We ran r2SCAN+U shifted to the HSE06 gap on As2CrO8Ra (C2/m) and found that its calculated absorption onset energy minus bandgap is 0.05 eV, its direct absorption edge (α = 10 μm⁻¹) is 2.99 eV, its absorption coefficient at 589 nm from direct transitions is 0.00 per μm and its η_max of an ideal 0.5 μm thick solar cell (direct transitions only) is 11.7 %.
When O14S2Sm2Te2Zn (P-1) is calculated with DFT (r2SCAN), the elastic stiffness C24 is -1.4 GPa, the elastic stiffness C25 is -9.3 GPa, the elastic stiffness C26 is -0.4 GPa, the elastic stiffness C34 is 9.2 GPa, the elastic stiffness C35 is -2.0 GPa and the elastic stiffness C36 is 12.1 GPa.
We ran r2SCAN+rVV10 on Ge2Na3PaSe6 (C2/m) and found that its nearest-neighbour Pa–Se distance is 2.78 Å, its nearest-neighbour Ge–Se distance is 2.82 Å and its nearest-neighbour Na–Se distance is 2.98 Å.
When the 121Sb Mössbauer effect in Ni4Sb9Sn3 (Cm) is calculated with DFT (r2SCAN), the average isomer shift relative to InSb is -1.25 mm/s.
We ran DFT (r2SCAN) on Pd5Cu2Bi (I4/mmm) and found that its Bi 6p orbital occupancy per atom is 3.0 and its centre of gravity of the occupied Bi 6p states with respect to the Fermi energy is -4.56 eV.
When Se4TeTi (Imma) is calculated with r2SCAN+rVV10, the energy above the hull (EAH) is 25 meV per atom, the E_coh is 3.67 eV atom⁻¹, the ρ is 5.28 g/cm3 and the SOC-corrected formation energy is -0.627 eV atom⁻¹.
When Mn2Na3NpSe6 (C2/m) is calculated with DFT (r2SCAN), the atomic volume is 23.4 A^3/atom.
When Mn3TeO8 (Cmc21) is calculated with r2SCAN+U, the elastic stiffness C11 is 236 GPa, the elastic stiffness C12 is 75.2 GPa, the elastic stiffness C13 is 79.7 GPa, the elastic stiffness C22 is 198 GPa, the elastic stiffness C23 is 70.6 GPa and the elastic stiffness C33 is 213 GPa.
We ran DFT (r2SCAN) on K2Li4PSb (Pmm2) and found that its energy above the hull (EAH) is 47 meV per atom, its E_coh is 2.41 eV atom⁻¹, its ρ is 2.18 g/cm3 and its SOC-corrected formation energy is -0.667 eV atom⁻¹.
When CdGaIO6 (P-31c) is calculated with DFT (r2SCAN), the magnitude of the O quadrupole coupling constant is 8.45 MHz and the highest-frequency O NQR line is 2.37 MHz.
We ran DFT (r2SCAN) on BaCo2N2 (I4/mcm) and found that its largest on-site spin moment (sphere-integrated) is 0.53 μ_B.
When As2Cd2CeLaO2 (P4mm) is calculated with DFT (r2SCAN), the nearest-neighbour Ce–O distance is 2.38 Å, the nearest-neighbour La–O distance is 2.42 Å and the nearest-neighbour Cd–As distance is 2.75 Å.
When C20H10La2O18 (P-1) is calculated with r2SCAN+rVV10, the B/G ratio is 2.58, the speed of longitudinal sound waves is 5.25 km s⁻¹, the speed of sound (transverse waves) is 2.65 km s⁻¹, the average acoustic velocity is 2.97 km s⁻¹, the T_D is 401 K and the minimum lattice thermal conductivity is 1.2 W/m·K.
We ran hybrid DFT (HSE06) on AuCsN12 (C2/c) and found that its calculated minimum direct energy gap is 2.73 eV, its calculated SOC-corrected band gap is 2.67 eV and its calculated E_g^dir (with SOC) is 2.76 eV.
When Ag3RbTe2 (C2/m) is calculated with hybrid DFT (HSE06), the calculated minimum direct energy gap is 1.01 eV, the calculated SOC-corrected band gap is 0.86 eV and the calculated E_g^dir (with SOC) is 0.86 eV.
We ran DFT (r2SCAN) on CuO8S2Zn (P21/c) and found that its elastic stiffness C46 is -2.3 GPa.
When CaO8Ti4 (P-1) is calculated with r2SCAN+U, the elastic stiffness C45 is 1.1 GPa, the elastic stiffness C46 is 1.6 GPa and the elastic stiffness C56 is -6.2 GPa.
When O6Ra2SrU (P21/c) is calculated with r2SCAN with spin–orbit coupling, the band gap E_g including spin-orbit coupling (r2SCAN) is 2.13 eV.
We ran DFT (r2SCAN) on AlRh5Sc4 (P4/mmm) and found that its electric field gradient V_zz at Al is -0.98 ×10²¹ V/m², its EFG asymmetry parameter η at the Al site is 0.00, its magnitude of the Al quadrupole coupling constant is 3.46 MHz and its highest-frequency Al NQR line is 1.04 MHz.
We ran DFT (r2SCAN) on Sb2Ta (C2/m) and found that its elastic stiffness C46 is 9.8 GPa.
When Al2Au5Ca (Immm) is calculated with DFT (r2SCAN), the calculated SOC-corrected band gap is 0.00 eV.
When BDy5Si3 (P63/mcm) is calculated with DFT (r2SCAN), the atomic volume is 22.2 A^3/atom.
We ran r2SCAN+rVV10 on Bi5In7Sn (Cm) and found that its formation energy per atom is 0.06 eV atom⁻¹.
When Y3HfZn4 (P4/mmm) is calculated with DFT (r2SCAN), the elastic stiffness C11 is 107 GPa, the elastic stiffness C12 is 59.6 GPa, the elastic stiffness C13 is 60.0 GPa, the elastic stiffness C33 is 114 GPa, the elastic stiffness C44 is 58.2 GPa and the elastic stiffness C66 is 57.4 GPa.
We ran r2SCAN+rVV10 on Ba3Bi4 (Fdd2) and found that its electron effective mass along c is 0.24 m0, its electron effective mass along the b axis is 0.24 m0 and its electron effective mass along the a axis is 0.37 m0.
When S4ScU (C2/m) is calculated with r2SCAN+rVV10, the effective mass of electrons in the layer plane is 5.7 m0, the electron effective mass for density of states calculations is 5.3 m0, the effective DOS N_c (T = 300 K) is 3e+20 per cm³, the energy separation to the next conduction band of the same spin is 0.12 eV, the hole DOS mass m_dh is 27 m0 and the effective density of states in the valence band at 300 K is 3.4e+21 per cm³.
When C18H17N3 (P-1) is calculated with r2SCAN+rVV10, the atomic volume is 9.3 A^3/atom.
When ZnAs (Imm2) is calculated with DFT (r2SCAN), the interband contribution to ε_2 at 0.5 eV is 9.6, the interband contribution to ε_2 at 0.75 eV is 10, the interband contribution to ε_2 at 1 eV is 6.9, the interband contribution to ε_2 at 1.25 eV is 5.0, the interband contribution to ε_2 at 1.5 eV is 4.8 and the interband contribution to ε_2 at 2 eV is 3.9.
When Cs3Mn2Cl7 (I4/mmm) is calculated with r2SCAN+U+rVV10, the in-plane (ab) electron effective mass is 0.88 m0 and the electron effective mass along c is 12 m0.
When H2I3O9Rb (P1) is calculated with r2SCAN shifted to the HSE06 gap, the real part of the refractive index at 589 nm with the electric field 52° off the a axis is 1.91, the n(589 nm) at 35° from c is 1.97 and the 589 nm refractive index along an indicatrix axis inclined at 37° to b is 2.03.
We ran r2SCAN+rVV10 on Br3NbSe (P2/c) and found that its electric field gradient V_zz at Nb is -12.7 ×10²¹ V/m², its EFG asymmetry parameter η at the Nb site is 0.19, its magnitude of the Nb quadrupole coupling constant is 98.5 MHz, its highest-frequency Nb NQR line is 16.4 MHz, its electric field gradient V_zz at Se is 39.2 ×10²¹ V/m² and its EFG asymmetry parameter η at the Se site is 0.21.
When Y2SeBr2 (R-3m) is calculated with r2SCAN+rVV10, the nearest-neighbour Y–Se distance is 2.79 Å and the nearest-neighbour Y–Br distance is 2.94 Å.